DFT results

| Crystal | Symmetry | System | Functional | Result |
|---|---|---|---|---|
| Nb₇Ni₆ | R-3m | (0001) surface | RPA, on RPBE's structures | CO adsorption energy (RPA) -2.41 eV |
| Ir11Zn6B5 | Pmm2 | (012) surface | r²SCAN | γ_surf 2.06 J/m² |
| CoGe₃Hf₃ | C2/m | (001) surface, without spin polarization | r²SCAN | γ_surf 1.56 J/m² |
| ErTiGe | P4/nmm | - | r²SCAN | density 7.77 g/cm^3; energy above the lowest-energy combination of other phases -52 meV per atom; total density of states (TDOS) at EF 0.39 per eV per atom |
| AuO₈TmW₂ | Pmmn | without spin polarization | HSE06 | atomic volume 18.2 Å3/atom |
| NiW | P2₁/m | (012) surface, without spin polarization | r²SCAN | γ_surf 3.04 J/m² |
| Fe2Co3Al | Cmmm | - | r²SCAN | spin polarization of the current (negative for minority spin) 100 %; minimum plasma energy ħω_p over all directions 5.33 eV; largest principal value of the plasma frequency tensor 5.78 eV; electron mean free path–resistivity product λρ_0 14.8 10⁻¹⁶ Ω m²; ρλ along the best axis 13.7 10⁻¹⁶ Ω m²; ρλ figure of merit along the least favorable axis 16.5 10⁻¹⁶ Ω m² |
| Hf₄N₅Zr | R-3m | - | r²SCAN | atomic volume 11.7 Å3/atom |